Calculated properties

rev-vdW-DF2 gives CH₃C(O)O on Ru(101̄1) a q_ads (Bader) of -0.55 e, a ΔΦ_ads at an area of 0.93 nm² per adsorbate of -0.65 eV and a maximum harmonic vibrational wavenumber of the adsorbate of 3073 1/cm.